{"compound": "Cr4 V5 Zn1", "space_group": "P4/mmm", "system": "(101) surface, thickness t = 5.7 Å", "method": "DFT-LDA", "WF [eV]": 3.90}